Simulation summary

Calculations on sinoite (Si2N2O) (+3% biaxial strain in the (001) plane, other dimensions held) with HSE06@PBE yield a calculated band gap of 6.0 eV.